Computed values

Compound & Case & Theory & Remark & Result \\
\hline
amorphous HfO2 with 6.7 OH per nm² & HfCl4 adsorbed on a full inhibitor layer of methanethiol (bound by MeSH + OH* → CH3S* + H2O; 3.3 per nm²), 1.19 nm² cell & r2SCAN+rVV10 & not checked against measurements; includes a rearrangement of the surface; one patch of a glass that a learned potential made & energy of molecular adsorption, with negative values meaning bound -1.56 eV \\
bare Ru(0001) & reaction [C8H17S]* + Ru(EtCp)2 → EtCp* + [C8H17S]Ru(EtCp) (Ru(EtCp)2 = bis(ethylcyclopentadienyl)ruthenium) at a full inhibitor layer of 1-octanethiol (bound by OctSH → C8H17S* + ½ H2; 5.7 per nm²), 1.57 nm² cell, gas at 10 Pa & transition-state theory on optB88-vdW//r2SCAN+rVV10 & not checked against measurements; an inhibitor lifts off the surface, over an unknown barrier; from a constrained structure, not a true saddle; with estimated vibrations & kB T² d ln k/dT for the reaction from the adsorbed state at 250 °C 7.88 eV; log10 of the surface reaction rate constant relative to the adsorbed state, k in s⁻¹, T = 250 °C -63.1; log10 of the fraction of impinging molecules that react at 250 °C -76.5 \\
clean W(110) surface & HfCl4 adsorbed on a full inhibitor layer of FC6H4NH2 (bound by FC6H4NH2 → C6H5NF* + ½ H2; 2.7 per nm²), less one molecule per cell,, 1.48 nm² surface unit cell & optB88-vdW//r2SCAN+rVV10 & not checked against measurements & energy of molecular adsorption, with negative values meaning bound -1.75 eV \\
bare TiN(100) surface & reaction [C6H13S]* + Mo(CO)6 → [C6H13S]Mo(CO)5* + CO at a full inhibitor layer of hexanethiol (bound by HexSH → C6H13S* + ½ H2; 5.6 per nm²), less one molecule per cell,, supercell area 1.78 nm², p_gas = 10 Pa & transition-state theory on rev-vdW-DF2//r2SCAN+rVV10 & not checked against measurements; a higher saddle may lie on the way; from a constrained structure, not a true saddle; other bonds change too; with estimated vibrations & log10(net TOF / s⁻¹) at 150 °C, without competing reactions -35.2; log10(net TOF / s⁻¹) at 250 °C, without competing reactions -28.9; log10(net TOF / s⁻¹) at 350 °C, without competing reactions -24.5 \\
amorphous SiO2 with 4.1 OH per nm² & reaction O-H* + Cu(hfac)2 → O-Cu(hfac)* + Hhfac (Cu(hfac)2 = bis(hexafluoroacetylacetonato)copper) at a full inhibitor layer of (dimethylamino)trimethylsilane (bound by SiMe3(NMe2) + H* → SiC3H9* + C2H7N; 2.8 per nm²), less one molecule per cell,, 1.45 nm² cell, gas at 10 Pa & transition-state theory on r2SCAN+rVV10 & not checked against measurements; an unconfirmed saddle; one patch of a glass that a learned potential made; the slab has a lower form; with estimated vibrations & log10(net TOF / s⁻¹) at 150 °C, without competing reactions -6.4; log10(net TOF / s⁻¹) at 250 °C, without competing reactions -5.1; log10(net TOF / s⁻¹) at 350 °C, without competing reactions -4.5 \\
bare Cu(100) & reaction [C4H9S]* + MoCl5 → Cl* + [C4H9S]MoCl4 at a full inhibitor layer of butanethiol (bound by BuSH → C4H9S* + ½ H2; 5.9 per nm²), less one molecule per cell,, 1.01 nm² cell & r2SCAN+rVV10 & not checked against measurements; the reference layer relaxed to a lower form; the top may be a constrained point on the way into the layer & TS energy relative to separated reactants -1.49 eV \\